Calculated properties

zinc-blende GeSi (F-43m), Zn on Ge's site, ordered model, charge -2, no free-carrier scattering, 1e20 defects/cm³
functional: r²SCAN + T-matrix and Boltzmann transport
remark: this method missed its lab check on dopants that give free carriers; the real, disordered material conducts heat much less well
κph at 300 K for a 20 nm phonon-boundary scattering length: 9.07 W/(m·K)
κph at 300 K for a 100 nm phonon-boundary scattering length: 21.9 W/(m·K)
κph at 300 K for a 1000 nm phonon-boundary scattering length: 49.1 W/(m·K)